Computed values

| crystal | case | theory | remark | result |
|---|---|---|---|---|
| Si$_2$H$_6$ adsorbed on Si(111)-(1×1)-Cl with monolayer Cl termination of the top Si atoms | coverage 0.87 per nm², intact | rev-vdW-DF2//r2SCAN+rVV10 | not checked against measurements; at best metastable, as a reacted form is lower in r2SCAN+rVV10 | energy of adsorption, negative when adsorption is favorable -0.21 eV |
| iPrOH adsorbed on α-cristobalite SiO2(101) with 4.9 F per nm² | coverage 0.61 per nm², intact | RPBE-D3//r2SCAN+rVV10 | not checked against measurements | energy of adsorption, negative when adsorption is favorable -0.41 eV |
| acetic acid adsorbed on GaN(0001), with three Cl for every four top Ga atoms | coverage 0.95 per nm², intact | ωB97M-V//r2SCAN+rVV10 | not checked against measurements; the slab has an unscreened polarization field; a bond of the surface opens | energy of adsorption, negative when adsorption is favorable -0.91 eV |
| RhH(CO)$_4$ adsorbed on the Rh(111) surface precovered with 6.0 × 10^14 CO/cm² | 1.01 nm² cell | rev-vdW-DF2 | this method missed its lab check on clean surfaces; a ligand is bound by another atom than usual; an adsorbed state may be short-lived; it may split as it lands | E$_{ad}$ (negative = bound) -3.20 eV |
| ScBr3 adsorbed on Al/Sc-terminated Al3Sc(111) precovered with 3.4 CH3CH(CH2)CH3 per nm² | 1.16 nm² cell | r2SCAN+rVV10//rev-vdW-DF2 | the same calculation in rev-vdW-DF2 missed its lab check on clean surfaces; the layer rearranges into a higher form than its reference, and a lower one may exist | E$_{ad}$ (negative = bound) -1.65 eV; shift in adsorption energy vs. the clean surface (positive if weaker) 1.71 eV |
| AlEt3 adsorbed on bare monoclinic HfO2(001) | coverage 0.95 per nm², intact | HSE06-D3//r2SCAN+rVV10 | not checked against measurements; counts from the monomer, though the vapour can be largely dimers; the surface is metastable, as it has a lower form; at best metastable, as a reacted form is lower in r2SCAN+rVV10 | energy of adsorption, negative when adsorption is favorable -2.82 eV |
| C2H5-precovered (5.7 nm⁻²), Al-terminated Al3Ti(110) with adsorbed TiI4 | 1.4 nm² cell | r2SCAN+rVV10//rev-vdW-DF2 | the same calculation in rev-vdW-DF2 missed its lab check on clean surfaces | E$_{ad}$ (negative = bound) -0.50 eV |
| adsorbed O$_3$ on Ru(10-15) with preadsorbed O at 8.9 atoms/nm² | 1.35 nm² cell | r2SCAN+rVV10//rev-vdW-DF2 | the same calculation in rev-vdW-DF2 missed its lab check on clean surfaces; an adsorbed state may be short-lived; it may split as it lands; the search may have missed a lower arrangement of the layer | E$_{ad}$ (negative = bound) -2.90 eV; shift in adsorption energy vs. the clean surface (positive if weaker) 1.47 eV |
| Mo(CH2CHCH2)Cp(CO)2 adsorbed on Mo(110) precovered with 9.1 CO per nm² | 1.75 nm² cell | optB88-vdW//rev-vdW-DF2 | the same calculation in rev-vdW-DF2 missed its lab check on clean surfaces | E$_{ad}$ (negative = bound) -2.76 eV |
| Ir(hfac)(CO)2 adsorbed on Ir(111) precovered with 1.2 hfac per nm² | 1.61 nm² cell, hfac: hexafluoroacetylacetonate | rev-vdW-DF2 | this method missed its lab check on clean surfaces | E$_{ad}$ (negative = bound) -2.84 eV; shift in adsorption energy vs. the clean surface (positive if weaker) 0.00 eV |
| pyridine adsorbed on GaAs(100)-(2×2), ending in As-S pairs | coverage 0.78 per nm², intact | rev-vdW-DF2//r2SCAN+rVV10 | not checked against measurements | energy of adsorption, negative when adsorption is favorable -0.78 eV |
| InMe3 adsorbed on bare monoclinic WO3(001) | coverage 0.92 per nm², intact | rev-vdW-DF2//r2SCAN+rVV10 | not checked against measurements; partly dissociated, with a bond stretched by over 18%; at best metastable, as a reacted form is lower in r2SCAN+rVV10 | energy of adsorption, negative when adsorption is favorable -0.78 eV |